DFT results

Ga4As3Sb (Pmm2) by HSE06 -> calculated largest Eg near the Fermi energy 0.838 eV, calculated E_LUMO − E_HOMO 0.838 eV; vs measured: GaAs0.75Sb0.25 (alloy, F-43m): band gap 1.08 eV (film, 300 K, photoemission)
ZrGe (Pnma) by PBEsol -> electronic density of states near the Fermi level (within about 0.4 eV) 0.307 states/eV per atom
CaSn2S5 (Pmmn), sheet, 2 layers by r2SCAN+rVV10 -> mh* (harmonic average over directions) 0.697 m0
Mg3HgS4 (Cmmm), As substituting for S (next to 2 Hg and 4 Mg), 1 in 16 by r2SCAN (remark: doubtful: the moment doesn't fit the electron count, so bands are partly filled on this k-mesh) -> total spin moment per cell 0.556 Bohr magnetons, maximum local spin moment 0.115 Bohr magnetons